First-principles data

non-crystalline InGaZnO$_{4}$, nearest metal to an H on metal at an O vacancy holding two H (charge 0) by DFT-r2SCAN (remark: such values missed their lab check, which had only other elements; a learned potential made the glass; some sites include a lasting rearrangement of the glass) → size of the quadrupole coupling C_Q of ¹¹⁵In (mean over 8 sites where that is In) 343 MHz, size of the quadrupole coupling C_Q of ¹¹⁵In (lowest of 8 sites where that is In) 154 MHz, size of the quadrupole coupling C_Q of ¹¹⁵In (highest of 8 sites where that is In) 570 MHz, scatter (1σ) of the size of the quadrupole coupling C_Q of ¹¹⁵In (over 8 sites where that is In) 134 MHz
amorphous mixed oxide of indium, gallium and zinc in the atomic proportions 5:1:3, metal atom (of those within 4 Å) whose 1s level changes most at interstitial H (charge +1) by HSE06 on r²SCAN geometries (remark: such values missed their lab check, which had only other elements; a learned potential made the glass; some sites include a lasting rearrangement of the glass) → size of the quadrupole coupling C_Q of ¹¹⁵In (mean over 8 sites where that is In) 229 MHz, size of the quadrupole coupling C_Q of ¹¹⁵In (lowest of 8 sites where that is In) 81 MHz, size of the quadrupole coupling C_Q of ¹¹⁵In (highest of 8 sites where that is In) 379 MHz, scatter (1σ) of the size of the quadrupole coupling C_Q of ¹¹⁵In (over 8 sites where that is In) 107 MHz, size of the quadrupole coupling C_Q of ¹¹⁵In (mean over the 5 sites where it's bonded to 5 O) 295 MHz, size of the quadrupole coupling C_Q of ¹¹⁵In (mean over the 3 sites where it's bonded to 6 O) 119 MHz
amorphous In2O3, metal with a share of the trapped electrons at interstitial H (charge -1; with two electrons trapped on metals) by HSE06 on r²SCAN geometries (remark: such values missed their lab check, which had only other elements; a learned potential made the glass; most sites may ionize in a larger cell; some sites aren't minima in HSE06; most sites include a lasting rearrangement of the glass; most sites are probably less stable than at charge +1) → size of the quadrupole coupling C_Q of ¹¹⁵In (mean over 29 sites where that is In) 236 MHz, size of the quadrupole coupling C_Q of ¹¹⁵In (lowest of 29 sites where that is In) 64 MHz, size of the quadrupole coupling C_Q of ¹¹⁵In (highest of 29 sites where that is In) 382 MHz, scatter (1σ) of the size of the quadrupole coupling C_Q of ¹¹⁵In (over 29 sites where that is In) 81 MHz, size of the quadrupole coupling C_Q of ¹¹⁵In (mean over the 4 sites where it's bonded to 3 O) 262 MHz, size of the quadrupole coupling C_Q of ¹¹⁵In (mean over the 20 sites where it's bonded to 4 O) 246 MHz
amorphous In-Ga-Zn oxide (In:Ga:Zn = 4:2:3), nearest metal to an H on metal at interstitial H (charge -1) by LAK on r²SCAN geometries (remark: such values missed their lab check, which had only other elements; a learned potential made the glass; some sites include a lasting rearrangement of the glass; most sites probably have a lower form) → size of the quadrupole coupling C_Q of ¹¹⁵In (mean over 14 sites where that is In) 239 MHz, size of the quadrupole coupling C_Q of ¹¹⁵In (lowest of 14 sites where that is In) 87 MHz, size of the quadrupole coupling C_Q of ¹¹⁵In (highest of 14 sites where that is In) 430 MHz, scatter (1σ) of the size of the quadrupole coupling C_Q of ¹¹⁵In (over 14 sites where that is In) 100 MHz, size of the quadrupole coupling C_Q of ¹¹⁵In (mean over the 6 sites where it's bonded to 4 O and 1 H) 298 MHz, size of the quadrupole coupling C_Q of ¹¹⁵In (mean over the 8 sites where it's bonded to 5 O and 1 H) 195 MHz
amorphous mixed oxide of indium, gallium and zinc in the atomic proportions 1:1:4, metal with a share of the trapped electrons at an O vacancy holding one H (charge -1; with two electrons trapped on metals) by LAK on r²SCAN geometries (remark: such values missed their lab check, which had only other elements; a learned potential made the glass; most sites may ionize in a larger cell; some sites include a lasting rearrangement of the glass; most sites are probably less stable than at charge +1) → size of the quadrupole coupling C_Q of ¹¹⁵In (mean over 8 sites where that is In) 277 MHz, size of the quadrupole coupling C_Q of ¹¹⁵In (lowest of 8 sites where that is In) 136 MHz, size of the quadrupole coupling C_Q of ¹¹⁵In (highest of 8 sites where that is In) 467 MHz, scatter (1σ) of the size of the quadrupole coupling C_Q of ¹¹⁵In (over 8 sites where that is In) 112 MHz
amorphous mixed oxide of indium, gallium and zinc in the atomic proportions 4:1:1, nearest metal to an H on metal at an O vacancy holding one H (charge -1; with two electrons trapped on metals) by HSE06 on r²SCAN geometries (remark: such values missed their lab check, which had only other elements; a learned potential made the glass; most sites may ionize in a larger cell; some sites include a lasting rearrangement of the glass; most sites are probably less stable than at charge +1) → size of the quadrupole coupling C_Q of ¹¹⁵In (mean over 4 sites where that is In) 240 MHz, size of the quadrupole coupling C_Q of ¹¹⁵In (lowest of 4 sites where that is In) 117 MHz, size of the quadrupole coupling C_Q of ¹¹⁵In (highest of 4 sites where that is In) 407 MHz, scatter (1σ) of the size of the quadrupole coupling C_Q of ¹¹⁵In (over 4 sites where that is In) 126 MHz
amorphous In-Ga-Zn oxide (In:Ga:Zn = 3:1:2), metal with a share of the trapped electrons at an O vacancy (charge 0) by HSE06 on r²SCAN geometries (remark: such values missed their lab check, which had only other elements; a learned potential made the glass; some sites may ionize in a larger cell; some sites include a lasting rearrangement of the glass) → size of the quadrupole coupling C_Q of ¹¹⁵In (mean over the 7 sites where it's bonded to 5 O) 160 MHz